compound & space group & system & theory & result & experiment \\
\hline
TiIrGe & P-62c & Ga substituting for Ge, 1 in 12 & DFT (r2SCAN) & cell length a 6.881 Å; cell parameter along the c axis 6.771 Å; mean distance between the dopant and its 4 nearest neighbours 2.591 Å; atomic volume change ΔΩ/Ω_0 -0.138 % & - \\
Fe3Al & No. 225 & - & DFT (r2SCAN) & cell length a 5.778 Å & a = 5.793 Å (D03, XRD) \\